First-principles data

Crystal & Space group & Case & Theory & Mean surface energy γ [J/m^2] & Isotropic part of the mean tensile surface stress [N/m] \\
\hline
tetragonal ScCu$_{2}$ & I4/mmm & (0 0 1) slab, outermost layer Sc, subsurface Cu and, on the other side, outermost layer Cu, subsurface Cu & r2SCAN & 1.85 & 1.4 \\